First-principles data

Q: What does r²SCAN+rVV10 give for the reaction OH* + toluidine → C7H8N* + H2O (toluidine = p-toluidine) on amorphous SiO2 with 4.1 OH per nm² (1.45 nm² cell) (remark: one patch of a glass that a learned potential made; the slab has a lower form)?
A: The Bader charge of the reacting Si atom at the transition state is 3.32 e, the Bader charge of the reacting O atom at the transition state is -1.27 e, the Bader charge of the reacting N atom at the transition state is -1.47 e and the Bader charge of the reacting H atom at the transition state is 0.56 e.

Task: estimate the r²SCAN+rVV10 result for the reaction O-[C3H9Si]* + MoO2Cl2 → O-MoOCl2(O[C3H9Si])* at a full inhibitor layer of (dimethylamino)trimethylsilane (bound by SiMe3(NMe2) + H* → SiC3H9* + C2H7N; 2.7 per nm²) on amorphous WO3 with 4.1 OH per nm² (a model of tungsten's native oxide) (1.46 nm² cell) (remark: one patch of a glass that a learned potential made).
Answer: Bader charge of the reacting Si atom at the transition state 2.99 e and Bader charge of the reacting Mo atom at the transition state 2.46 e